Calculated properties

| crystal | case | functional | remark | C_Q(¹⁷O) [MHz] | electric-field-gradient (EFG) asymmetry η |
|---|---|---|---|---|---|
| InGaZnO₄ in a low-density amorphous state at 4.75 g/cm³ | O atom (bonded to 2 In and 1 Ga; 3.48 Å from the defect) at an O vacancy holding one H (charge +1; as H on metal; the missing O was bonded to 2 In and 1 Ga; nearest metals Ga at 1.8 Å, In at 2.3 Å, In at 2.7 Å, Zn at 3.2 Å and In at 3.5 Å) | DFT-r2SCAN | such values missed their lab check; a learned potential made the glass | 4.73 | 0.69 |